| Compound | Symmetry | Theory | Density ρ [g cm⁻³] | Decomposition energy ΔEd (compound minus competing phases) [meV per atom] | Cohesion energy [eV atom⁻¹] |
|---|---|---|---|---|---|
| Rb7Ce3GdMnS12 | C2 | r2SCAN+rVV10 | 3.97 | 37 | 4.43 |